{"formula": "Pb3 Si3 Sn2", "sg": "Pm", "case": "under 1.5 GPa pressure", "xc": "PW91", "N(E) within ~0.2 eV of E_F [states/eV per atom]": 0.395}
{"formula": "Mo1 Re1 Se3 Te1", "sg": "P3m1", "xc": "LDA (VWN)", "N(E) within ~0.2 eV of E_F [states/eV per atom]": 0.578, "maximum local spin moment [μ_B]": 0.000}